{"formula": "technetium–hafnium neutral-atom pair in isolation", "case": "putative electronic ground state", "xc": "scalar-relativistic r2SCAN", "ΔE from the lowest to the next-lowest electronic configuration found at R = 0.35 Å [eV]": 0.02, "ΔE from the lowest to the next-lowest electronic configuration found at R = 0.4 Å [eV]": 0.82, "ΔE from the lowest to the next-lowest electronic configuration found at R = 0.45 Å [eV]": 0.24, "ΔE from the lowest to the next-lowest electronic configuration found at R = 0.5 Å [eV]": 0.08, "ΔE from the lowest to the next-lowest electronic configuration found at R = 0.6 Å [eV]": 0.02, "ΔE from the lowest to the next-lowest electronic configuration found at R = 0.7 Å [eV]": 0.17}
{"formula": "fluorinated wurtzite ZnO(10-10) with 11.9 F/nm²", "case": "reaction Zn(OCH3)2* → Zn vacancy + Zn(OCH3)2(g) at a top Zn atom (originally bonded to 4 F and 1 O), simulation cell with a 1.34 nm² cross-section parallel to the surface", "xc": "rev-vdW-DF2//r2SCAN+rVV10", "remark": "not checked against measurements; the surface is metastable, as it has a lower form", "desorption energy of the volatile etch product [eV]": 2.92}
{"formula": "gaseous Ta(tBu)Cl4", "case": "name: (tert-butyl)tetrachlorotantalum", "xc": "ωB97X-D3(BJ)", "largest ∠Cl–Ta–Cl [°]": 166}
{"formula": "amorphous In-Ga-Zn oxide (In:Ga:Zn = 1:1:4)", "case": "O atom (bonded to 4 Zn at 1.86 to 2.36 Å), defect-free, quenched sample 2", "xc": "DFT (r2SCAN)", "remark": "such values missed their lab check; a learned potential made the glass", "C_Q(¹⁷O) [MHz]": -2.36, "electric field gradient asymmetry parameter": 0.74}
{"formula": "rearranged bare monoclinic HfO2(001) after replacement of 11.4 O/nm² with 2 F each", "case": "reaction O(surface) + 2 HF(g) → 2 F(surface) + H2O(g), simulation cell with a 1.05 nm² cross-section parallel to the surface", "xc": "r2SCAN+rVV10", "remark": "not checked against measurements; a rebuilt layer, which a real surface needn't reach", "cumulative average reaction energy up to this coverage, starting from zero [eV]": -2.03, "mean energy change of the reaction on going from 8.5 nm⁻² to this coverage [eV]": -1.61}
{"formula": "otherwise H-terminated Si(001)-(2×1) with nonrebonded SB steps", "case": "reaction SiH3CH3(g) → SiH3* + CH3* (dissociative adsorption) at two neighbouring atoms of a step's edge (bare Si and bare Si), cell cross-section 4.73 nm² parallel to the surface", "xc": "transition-state theory on r2SCAN+rVV10", "remark": "this method missed its lab check on barriers; a spin crossing wasn't calculated", "log10 of the reaction rate per free site in s⁻¹ from the gas at 1 Torr and 400 °C": -5.6, "log10 of the reaction rate per free site in s⁻¹ from the gas at 1 Torr and 600 °C": -3.9, "log10 of the reaction rate per free site in s⁻¹ from the gas at 1 Torr and 800 °C": -2.8, "log10 of the reaction rate per free site in s⁻¹ from the gas at 1 Torr and 1000 °C": -2.0, "log10 k (s⁻¹) for barrier crossing from the adsorbed state, 400 °C": 2.4, "log10 k (s⁻¹) for barrier crossing from the adsorbed state, 600 °C": 4.4}
{"formula": "bare Ge(100), with buckled dimers (p(2×2))", "case": "O atom (in ClMoO2; bonded to Mo, and to Ge of the surface) of the adsorbed product of the step MoO2Cl2 → MoO2Cl* + Cl*, coverage 0.78 per nm²", "xc": "PBEsol ΔSCF on r2SCAN+rVV10 geometries", "remark": "not checked against measurements; the product may have lower forms; less sure, as electrons probably drifted into a level that the hole pulls down", "E_B(O 1s) − E_B(O 1s, O bonded to Mo in MoO2Cl2 gas) [eV]": -3.25}
{"formula": "t-phase HfO2 (space group P42/nmc) with 6.25 cation% Al and 6.25 cation% P", "case": "no applied stress, one SQS realization with cell contents Hf28Al2P2O64", "xc": "r2SCAN+rVV10", "remark": "the tetragonal cell is distorted, and is tetragonal only on average", "mean Born dynamical charge of Al [e]": 3.19, "mean Born dynamical charge of Hf [e]": 5.18, "mean Born dynamical charge of P [e]": 4.10, "mean Born dynamical charge of O [e]": -2.49}
{"formula": "a free-standing (100) film of 3 cation layers cut from polar orthorhombic (Pca21) ZrO2", "case": "polar axis c, bare", "xc": "one-shot HSE06 on r2SCAN+rVV10 orbitals and geometries", "remark": "not checked against measurements", "energy of the uncleaved crystal above the bulk monoclinic phase (space group P21/c) [meV per cation]": 62.4}
{"formula": "reaction IrCp(CO)2* + O* → IrCp(CO)* + CO2* on Ir(211)", "xc": "harmonic transition-state theory on RPBE//rev-vdW-DF2", "remark": "a pose with a barely broken bond is lower; a lower path, on which other bonds change too, may exist; only an estimate, as no saddle converged", "log10 of the site-normalized forward rate constant in s⁻¹ at unit coverages, 200 °C": -7.9, "log10 of the site-normalized forward rate constant in s⁻¹ at unit coverages, 300 °C": -4.3, "log10 of the site-normalized forward rate constant in s⁻¹ at unit coverages, 400 °C": -1.8}
{"formula": "anatase TiO2 co-doped with 1 Mg and 2 Ta on Ti sites per 8 formula units", "case": "lowest-energy configuration found, zero stress, space group Cm, ideal anatase axes with a ≤ b", "xc": "r2SCAN+rVV10", "remark": "this method missed its lab check; the cell is polar, so this may be a frozen ferroelectric's response", "a-axis soft-mode frequency [cm⁻¹]": 94, "b-axis soft-mode frequency [cm⁻¹]": 51, "c-axis soft-mode frequency [cm⁻¹]": 319, "fractional soft-mode contribution to ε_ion along a": 0.22, "relative weight of the soft mode in the phonon part of the permittivity (E ∥ b)": 0.18, "relative contribution of the soft mode to the lattice dielectric constant along c": 0.10}
{"formula": "InGaZnO4", "sg": "P2/m", "case": "vacancy of Ga, with its cations ordered, in its lowest form at each charge", "xc": "hybrid DFT (HSE06)", "remark": "a doubtful state; an unsure charge correction; not checked against measurements", "rate of change with pressure of E_T − E_V for the (0/-3) level [meV/GPa]": -1, "pressure dependence of the (0/-3) level depth below E_C, d(E_C − E_T)/dP [meV/GPa]": 24}